DFT results

[PBEsol] MnNiZn6 [I4/mmm], at 3 GPa: atomic volume = 12.5 Å³/atom
[r2SCAN+rVV10] Sn2MnSe3S3 [Cm], +1.5% biaxial strain in the (001) plane, other dimensions held: largest single-site spin moment (m_max) = 3.399 Bohr magnetons